DFT results

* Bi₅SbSe₂Te₇ (space group No. 1), P_Se (next to 6 Bi), substituted fraction x = 1/4: HSE06+D3(BJ) substitutional energy 1.7 eV
* MgPt5Pd2 (space group C2/m), Ni substituting for Pd, 1 in 8: PET-OMat-S (machine-learned potential) substitutional energy 0.2 eV